Simulation summary

With r2SCAN+rVV10, we obtain for a free-standing (101) film of 6 cation layers cut from anatase (I41/amd) TiO2 (2×1 cell, bare, doped with 1 Al for Ti and 1 F for O per 39 Å² cell, dopants in the outermost cation layer) (remark: not checked against measurements) an average ECN of Al of 4.9, an average Al bond length of 1.845 angstrom, a mean QTAIM charge of Al of 2.52 e, a mean count of cations coordinating F of 2, an average F bond length of 1.950 angstrom and a mean QTAIM charge of F of -0.81 e.